Simulation summary

Task: estimate the PET-OMat-S (machine-learned potential) result for Pb7SnS8 [P4/mmm].
Answer: elastic constant C44 15.43 GPa, Poisson's ratio (Hill average) 0.279, longitudinal speed of sound in a polycrystal 3.483 km/s, transverse speed of sound in a polycrystal 1.928 km/s and elastic Debye temperature 213.7 K

Q: What does r²SCAN give for ZnPd₂Cu [Fm3̄m] (under biaxial strain of +1.6% in the (110) plane)?
A: The volume is 13.8 Å³/atom.